Within TASK, interstitial O near the interface of amorphous HfO2 on amorphous Al2O3 (5.1 Å into the amorphous Al2O3 from interface 2, bonded to 2 O at charge +2, bonded to 3 Al at charge -2) (remark: one site in one model; a metastable level in HSE06; the defect moves or rebonds away from this site; the same calculation in HSE06 missed its lab check) is found to have a (0/-1) charge transition level above the a-HfO$_2$ VBM of 1.16 eV.
V_O with 2 N substituting for 2 adjacent O, near the amorphous HfO$_2$/amorphous SiO$_2$ interface (at a depth of 0.3 Å in amorphous HfO$_2$ from interface 1) was studied in HISS (remark: one site in one model; a metastable level in HSE06; involves a charge at which two N have bonded as N2 or its anion; the defect moves or rebonds away from this site; a nearby site is lower; a lower state of another sort isn't counted; includes a wider rearrangement of the stack; an unsure charge correction; the same calculation in HSE06 missed its lab check), where its (+4/+3) charge transition level above the a-HfO$_2$ VBM equals 5.44 eV.